tetragonal Ti4Pd (I4/mmm)
functional: r2SCAN meta-GGA
ρλ along the c-axis: 15.11 10⁻¹⁶ Ω m²